Simulation summary

* CF₂ on F-terminated TiN(111), with a full F layer occupying the next N layer's sites, coverage 1.08 per nm², intact: vdW-DF2 (remark: an idealized termination; a bond of the surface opens) shortest bond from adsorbate C to surface Ti 2.19 Å
* clean β-Si₃N₄(0001) slab, Si atom (in C2H7Si; bonded to H and 2 C, and to N of the surface) of reacted SiHMe3 (split into C2H7Si (on N and Si) and CH3 (on Si)), coverage 0.67 per nm²: HSE06 ΔSCF on r2SCAN+rVV10 geometries (remark: its lab check passed, but had no case like this; the surface is metastable, as it has a lower form; other products may be lower) Si 2p3/2 BE (vs. E_vac of the adsorbate-free surface, one-point calibration to experiment) 107.37 eV, Si 2p3/2 BE shift from the substrate signal 0.56 eV
* O₃ adsorbed on α-Al₂O₃(0001) fluorinated to 5.1 terminal (μ1) F and 5.1 bridging F per nm², coverage 0.73 per nm², intact: r2SCAN+rVV10 net charge of the adsorbed species by Bader partitioning -0.03 e, E_vac(after adsorption) − E_vac(before adsorption) -0.68 eV
* the reaction HCOOH* → COOH* + H* on Ru(0001) precovered with 5.9 CH3 per nm², 1.02 nm² cell: harmonic transition-state theory on RPBE//rev-vdW-DF2 decadic logarithm of the forward rate coefficient in s⁻¹ at 200 °C 5.5, decadic logarithm of the forward rate coefficient in s⁻¹ at 300 °C 6.7, decadic logarithm of the forward rate coefficient in s⁻¹ at 400 °C 7.6, common logarithm of the rate constant of the back reaction in s⁻¹ per site, at 300 °C and unit coverages 0.1
* clean GaN(101̄0) surface, ordered monolayer of the thiol C12H10S (R-SH → RS* + H*, R = biphenyl-4-yl, H* on a surface anion), 3.04 molecules per nm², 1 per cell: BEEF-vdW on rev-vdW-DF2 geometries (remark: not checked against measurements) SAM formation energy per molecule vs the unfunctionalized surface and gas-phase precursor (negative if exothermic) -3.04 eV
* F on O's site in amorphous Ga-Zn oxide (Ga:Zn = 1:2): HSE06 hybrid DFT (remark: a learned potential made the glass; not checked against measurements) standard deviation over sites of the Fermi level, counted upwards from the conduction band minimum, at which the ion takes two electrons and parts into a neutral O vacancy and a distant ion (charge +1) 0.24 eV
* cobalt monosilicide (CoSi) (P2₁3), Iᵢ defect, I takes a site of Si and pushes that atom out, under 1 bar each of HI and H2, if no compound forms: PBEsol on rescaled r2SCAN geometries (remark: not checked against measurements; the small cell strains the interstitial, raising its energy) common logarithm of the equilibrium I-to-host atom ratio in solid solution at 100 °C -157.3, common logarithm of the equilibrium I-to-host atom ratio in solid solution at 400 °C -89.6, common logarithm of the equilibrium I-to-host atom ratio in solid solution at 800 °C -58.2
* oxygen-vacancy–nitrogen complex near the interface of an amorphous HfO₂ film on amorphous In₃GaZn₂O₈, 0.0 Å into the amorphous HfO2 from interface 2: TASK (remark: one site in one model; the glass itself may hold the carrier; a nearby site is lower; a lower state of another sort isn't counted; includes a wider rearrangement of the stack; the same calculation in HSE06 missed its lab check) thermodynamic transition level ε(+5/+4) relative to the valence band maximum of amorphous In₃GaZn₂O₈ 0.34 eV
* reactant complex of the gas-phase ligand exchange TaCp(CO)4 + AlH3 → TaH(CO)4 + AlH2Cp, singlet: ωB97X-D3(BJ) ΔS(298 K, 1 bar) relative to separated reactants -134.4 J/(mol K), r(O–Al) for the extra bond linking the two reactants 2.09 Å, MBO of the extra O–Al bond between the two reactants 0.35, Hirshfeld charge of the first reactant fragment 0.25 e
* hydroxylated bixbyite In₂O₃(111), OH_br density = 3.4 nm⁻² (br = bridging), reaction O-In(NMe2)2* + H2O → O-In(NMe2)(OH)* + HNMe2 (co-reactant's ligand exchange; following O-H* + In(NMe2)3 → O-In(NMe2)2* + HNMe2; the grafted In is bonded to two O of the surface), 1.78 nm² cell: HSE06-D3(BJ)//r2SCAN+rVV10 (remark: not checked against measurements) binding energy before reaction (negative if bound) -1.22 eV, reaction energy from separated reactants to separated products -0.03 eV, reaction energy for the lowest-energy site found, between separated reactants and separated products -0.09 eV, reaction energy ΔE, separated reactants → adsorbed products (before desorption) -0.80 eV, ΔE_des of the gaseous product 0.78 eV
* amorphous In-Ga-Zn oxide (In:Ga:Zn = 1:4:1), O atom (neighbours Ga at 1.82 Å (which has 4 O), Ga at 1.85 Å (4 O), Ga at 1.97 Å (6 O)), defect-free, quenched sample 8, 1 eV broadening, energy scale calibrated to ZnO's measured peak: LAK with a full core hole on r2SCAN geometries (remark: not checked against measurements; a learned potential made the glass) X-ray absorption cross-section σ at O K-edge peak 1 of 3 1.20 Mb, O K-edge XANES peak height (absolute cross section, 2nd of 3 peaks) 0.91 Mb, absolute height of the 3rd of 3 oxygen K-edge absorption peaks 0.80 Mb
* SiO₂ on (110)-oriented Si₀.₇₅Ge₀.₂₅ strained to match the silicon lattice, added F atom (bonded to 1 Si at 1.62 Å; 0.3 Å into the amorphous SiO2 from the interface) at a Si dangling bond (backed by three Si, a centre of the Pb family) with added F (charge 0; 0.3 Å into the Si0.75Ge0.25 from the interface) in a stack: HSE06 hybrid DFT (remark: one small model of the interface) ground-state IAO charge of F -0.54 e
* amorphous ternary oxide containing gallium and zinc in a mole ratio of 1 to 5, Zn atom (bonded to 4 O; to 5 O without the defect; 2.48 Å from the defect) at interstitial H (charge -1; as H on metal; nearest metals Zn at 1.6 Å, Zn at 1.7 Å, Zn at 2.5 Å, Zn at 3.0 Å and Ga at 3.0 Å): r2SCAN meta-GGA (remark: not checked against measurements; a learned potential made the glass; usually not the lowest form at this charge; includes a lasting rearrangement of the glass; without the cell's charged background, about 0.2 eV higher per unit of positive charge; with the core hole its sign may differ) Zn 1s BE shift (initial state only) vs. mean Zn BE of the defect-free film -0.38 eV, initial-state Zn 1s core-level binding energy shift relative to the same atom in the defect-free structure -0.19 eV
* monoclinic hafnium oxide (P2₁/c), Liᵢ-N_O pair, charge 0, on the O site with 4 Hf at 2.14 to 2.25 Å: r2SCAN meta-GGA (remark: such values missed their lab check, which had only other elements; the frozen core may make Hf's shifts 10 to 20% too large) Hf 4f binding energy shift relative to defect-free bulk in the initial-state approximation (single atom 2.0 Å from the defect centre) -0.30 eV, Hf 4f binding energy shift relative to defect-free bulk in the initial-state approximation (single atom 2.3 Å from the defect centre) -0.17 eV, Hf 4f binding energy shift relative to defect-free bulk in the initial-state approximation (single atom 2.6 Å from the defect centre) -0.28 eV, Hf 4f binding energy shift relative to defect-free bulk in the initial-state approximation (single atom 3.2 Å from the defect centre) -0.21 eV, Hf 4f binding energy shift relative to defect-free bulk in the initial-state approximation (single atom 3.5 Å from the defect centre) 0.11 eV
* O at the Σ5 (210)[001] symmetric tilt grain boundary in fcc Al, most stable interstitial site, one solute atom per 0.89 nm²: r2SCAN meta-GGA (remark: this method missed its lab check) solute segregation energy, referenced to an interstitial site in bulk Al (negative values favour segregation) -0.23 eV
* amorphous ternary oxide containing indium and gallium in a mole ratio of 1 to 5, O atom (bonded to 1 In and 2 Ga; to 3 Ga without the defect; 2.73 Å from the defect) at an O vacancy holding one H (charge +1; as H on metal; the missing O was bonded to 1 In and 2 Ga; nearest metals Ga at 1.8 Å, In at 2.3 Å, Ga at 3.0 Å, Ga at 3.6 Å and Ga at 3.7 Å): r2SCAN meta-GGA (remark: not checked against measurements; a learned potential made the glass; includes a lasting rearrangement of the glass; without the cell's charged background, about 0.2 eV higher per unit of positive charge; with the core hole its sign may differ) O 1s BE shift (initial state only) vs. mean O BE of the defect-free film 0.27 eV, initial-state O 1s core-level binding energy shift relative to the same atom in the defect-free structure -0.13 eV
* gas-phase dissociative ionization e⁻ + V(SMe)4 → V(SMe)3 + SMe⁺ (rearranged) + 2 e⁻: B2GP-PLYP-D3(BJ)//ωB97X-D3(BJ) (remark: not checked against measurements) thermochemical reaction threshold ΔE(0 K) 11.11 eV
* solid Fe(C6H4NS)(C5H5), molecular crystal, space group Pnma, 4 formula units per primitive cell: r2SCAN+rVV10//rev-vdW-DF2 (remark: the same calculation in rev-vdW-DF2 missed its lab check on differences between like compounds) magnitude of the static lattice energy (vibrations neglected) 112.3 kJ mol⁻¹, sublimation enthalpy ΔH_sub at 298 K 106.8 kJ mol⁻¹
* ditantalum nitride (Ta₂N) (P3̄m1), freestanding [21̄1̄0]-oriented nanowire, 0.47 nm in diameter,, 4 atoms per repeat, as Ta2N2, 300 K, current along the wire: RPBE on rescaled r2SCAN geometries (remark: not checked against measurements; gapped, so only thermal carriers conduct and the value is very unsure) Sharvin conductance 0.651 G₀, area-normalized ballistic conductance 0.285 ×10¹⁵ S/m², per-area ballistic conductance ratio (G/A)/(G/A)_bulk 0.420, electrical conductivity normalized to the bulk value for the same constant relaxation time 0.152, relative contribution of the higher-conductance spin channel to the ballistic conductance 50 %
* low-density amorphous SiO₂ with a single La interstitial, charge +1, Fermi level at mid-gap, mean over cells' lowest sites: HSE06 on r2SCAN geometries (remark: not checked against measurements; the glass is a bond-switching model) insertion energy relative to an isolated La atom -5.35 eV
* amorphous ternary oxide containing indium and gallium in a mole ratio of 3 to 1, O atom (bonded to 2 In and 1 Ga; 3.60 Å from the defect) at an O vacancy (charge +2; the missing O was bonded to 3 In and 1 Ga; nearest metals In at 2.1 Å, In at 2.2 Å, In at 2.6 Å, Ga at 2.6 Å and In at 3.6 Å): r2SCAN meta-GGA (remark: not checked against measurements; a learned potential made the glass; without the cell's charged background, about 0.2 eV higher per unit of positive charge; with the core hole its sign may differ) O 1s BE shift (initial state only) vs. mean O BE of the defect-free film 0.07 eV, initial-state O 1s core-level binding energy shift relative to the same atom in the defect-free structure 0.29 eV
* gas-phase dissociative electron attachment e⁻ + SbMe2(OSiMe3) → SbMe2 + OSiMe3⁻: B2GP-PLYP-D3(BJ)//ωB97X-D3(BJ) (remark: not checked against measurements) thermochemical reaction threshold ΔE(0 K) 0.85 eV
* reaction HfHCpN* → HfH(Cp)* + N* on Hf/N-terminated HfN(100): r2SCAN+rVV10//rev-vdW-DF2 (remark: this method puts whole depositions too far uphill) ΔrE for separately adsorbed species 2.46 eV
* the reaction HI* → H* + I* on Co/Si-terminated CoSi2(110): rev-vdW-DF2 I-H bond length in the transition state (breaking bond) 1.73 Å, abs(ν_imag) at the TS, rigid slab 365 1/cm, Q_ads^TS (Bader, net) 0.01 e, ZPE difference between transition state and initial state -0.06 eV
* gas-phase ion-pair formation e⁻ + AlMe3(thf) → AlMe3⁻ + THF⁺ + e⁻, thf: tetrahydrofuran: CCSD(T)//ωB97X-D3(BJ) (remark: not checked against measurements) thermochemical reaction threshold ΔE(0 K) 10.45 eV
* gas-phase dissociative ionization e⁻ + TePh2 → TePh⁺ + Ph + 2 e⁻: PBE0-D3(BJ)//ωB97X-D3(BJ) (remark: not checked against measurements) thermochemical reaction threshold ΔE(0 K) 10.48 eV
* LiNbO3-type lithium tantalate, Hf_Ta defect: HSE06 hybrid DFT (remark: spin-orbit coupling matters here, and is left out; less sure for a partly filled d or f shell; the carriers may be the host's own; a charge may not be stable; the host's gap is unsure) (3+/+) thermodynamic transition level above the valence band edge 1.07 eV, (3+/+) thermodynamic transition level below the conduction band edge 4.36 eV
* HfO₂:La (Pca2₁, 6.25% cation-site substitution, 1.56% of O sites vacant for charge balance), (111) film at 0% biaxial strain, one quasi-random Hf30La2O63 cell, uniform polarization reversal with the polar and spacer layers swapping roles: r2SCAN meta-GGA (remark: the same calculation in r2SCAN+rVV10 missed its lab check; another path to the same state is lower; real films switch at far lower fields) intrinsic coercive field from max. dE/dP along the path, forward switching 13.2 MV/cm, backward intrinsic coercive field (maximum-slope estimate from the switching path) 10.7 MV/cm
* gaseous NbO2F, name: fluorodioxoniobium: binary-encounter-Bethe (BEB) theory on G0W0 levels//ωB97X-D3(BJ) (remark: not checked against measurements) electron collisional ionisation rate coefficient in a Maxwellian plasma with kT_e = 2 eV 1e-16 m³/s, electron collisional ionisation rate coefficient in a Maxwellian plasma with kT_e = 3 eV 1.1e-15 m³/s, electron collisional ionisation rate coefficient in a Maxwellian plasma with kT_e = 5 eV 8.6e-15 m³/s, electron collisional ionisation rate coefficient in a Maxwellian plasma with kT_e = 10 eV 5.1e-14 m³/s
* Si₀.₅Ge₀.₅(100) with all dimers as OH–Si–Ge–H, alternating in orientation along the row, C atom (in C11H24N3Zr; bonded to 3 H and N; one of 6 alike) of reacted ZrCp(NMe2)3 (turned into C11H24N3Zr (with H from the slab, on O)), coverage 0.82 per nm²: r2SCAN ΔSCF on r2SCAN+rVV10 geometries (remark: its lab check passed, but had no case like this; one random arrangement of the alloy; other products may be lower) C 1s BE (vs. E_vac of the adsorbate-free surface, one-point calibration to experiment) 290.14 eV
* B in place of Si at the coincident-lattice interface between the Si-terminated (111) face of NiSi₂ and the N-terminated (111) face of TiN, substituting for Si 2.0 Å from the interface plane, one solute atom per 0.88 nm², matched at 7:12 surface cells, rotated by 10.9°, TiN strained by -2.8% and -2.8%: r2SCAN meta-GGA (remark: not checked against measurements; an idealized interface, with no sites tried inside the TiN) E_seg relative to a substitutional site in bulk NiSi₂ (negative if bound) -0.80 eV
* bare Mo(110) surface, C atom (in C14H20HfO; bonded to 2 C and Hf, and to Mo of the surface) of reacted Hf(MeCp)2Me(OMe) (rearranged), coverage 0.65 per nm²: r2SCAN ΔSCF on r2SCAN+rVV10 geometries (remark: not checked against measurements; other products may be lower) core-level C 1s binding-energy shift (relative to C bonded to H, 2 C and Hf in gaseous Hf(MeCp)2Me(OMe), a mean over 4 such atoms, after adding the adsorbate-free surface's work function) -1.93 eV, initial-state part of the C 1s shift (relative to C bonded to H, 2 C and Hf in gaseous Hf(MeCp)2Me(OMe), a mean over 4 such atoms, after adding the adsorbate-free surface's work function) 1.00 eV, final-state (screening) part of the C 1s shift (relative to C bonded to H, 2 C and Hf in gaseous Hf(MeCp)2Me(OMe), a mean over 4 such atoms, after adding the adsorbate-free surface's work function) -2.93 eV